{"formula": "V5Ru", "sg": "Cmmm", "case": "-0.75% biaxial strain in the (100) plane", "xc": "HISS+SOC", "electronic DOS in a window of about ±0.2 eV centered on the Fermi energy [states/eV per atom]": 0.567, "elastic strain energy [meV per atom]": 1.779, "average of the two in-plane principal stresses (tension taken as positive) [GPa]": -3.138}
{"formula": "AlB4P5", "sg": "R3m", "xc": "PET-OMat-S (machine-learned potential)", "G_VRH [GPa]": 99.06, "aggregate Young's modulus Y (VRH) [GPa]": 234.8, "elastic modulus C11 [GPa]": 248.6, "elastic modulus C12 [GPa]": 34.46, "elastic modulus C13 [GPa]": 59.83, "elastic modulus C33 [GPa]": 329.0}
{"formula": "As3La6SbSe2", "sg": "C2", "xc": "PBEsol", "enthalpy of formation [eV per atom]": -1.69}
{"formula": "Hg3MnSe4", "sg": "P-42m", "xc": "HSE06", "net magnetization [Bohr magnetons per atom]": 0.00}
{"formula": "LiO4SbZn", "sg": "I-4", "xc": "PBEsol", "electron effective mass m* [m₀]": 0.39}
{"formula": "O6Sc2SrTi", "sg": "P-3m1", "case": "cell parameters taken from SrSc2HfO6", "xc": "r2SCAN", "theoretical bandgap [eV]": 2.01}
{"formula": "Sc5Al3N8", "sg": "R-3m", "xc": "PET-MAD-S 1.6 (machine-learned potential)", "bulk modulus K [GPa]": 216}
{"formula": "CdIn2GeAs4", "sg": "I-42m", "xc": "r2SCAN", "volume [A^3/atom]": 26.9}
{"formula": "LiNiScSi", "sg": "F-43m", "case": "+2.4% equibiaxial strain in (001), other strain components zero", "xc": "PET-OMat-S (machine-learned potential)", "elastic strain energy [meV per atom]": 12.11, "average of the two in-plane principal stresses (tension taken as positive) [GPa]": 5.731}
{"formula": "CsSiS3", "sg": "P-1", "xc": "r2SCAN-L", "hole eff. mass (directional harmonic avg.) [m₀]": 1.658}
{"formula": "FeNiPt2", "sg": "P4/mmm", "xc": "HSE06", "electronic DOS in a window of about ±0.2 eV centered on the Fermi energy [states/eV per atom]": 0.246, "spin polarization near the Fermi level [%]": -36.52, "largest single-site spin moment (m_max) [μ_B]": 3.751}
{"formula": "Ca3GaO", "sg": "Pm-3m", "case": "-0.8% (001) biaxial strain", "xc": "r2SCAN", "remark": "doubtful", "min. optical phonon freq. at Γ (imag. as negative) [cm⁻¹]": 109.2}
{"formula": "In4N2PSb", "sg": "Cm", "xc": "PBEsol", "enthalpy of formation [eV per atom]": 0.21}
{"formula": "Al3InP4", "sg": "P-43m", "xc": "DD-RSH-CAM", "theoretical bandgap [eV]": 2.43}
{"formula": "PtScZn", "sg": "Cmcm", "xc": "PBEsol", "electronic DOS in a window of about ±0.2 eV centered on the Fermi energy [states/eV per atom]": 0.493, "directionally averaged bare plasma frequency [eV]": 4.972, "direction-averaged ρλ [10⁻¹⁶ Ω m²]": 12.53}
{"formula": "Co2LaSb2", "sg": "Fmmm", "xc": "HSE12s", "remark": "doubtful: it relaxed to a cell whose proportions differ from the given one's by over 8%", "theoretical bandgap [eV]": 0.00}